Computed values

crystal; case; functional; remark; (-2/0) transition level below the conduction band [eV]; (-1/0) acceptor level below the conduction band [eV]; (-2/-1) double acceptor level below the conduction band [eV]
O2 interstitial in amorphous InGaZnO4 with a low mass density of 5.24 g cm⁻³; at a site beside a void where it rests at charge 0 as a triplet O2 molecule, with O bonded to no metal, and O bonded to no metal; HISS; "a learned potential made the glass; not checked against measurements, and a related check on crystals missed; one site in one model"; 0.47; 0.47; 0.48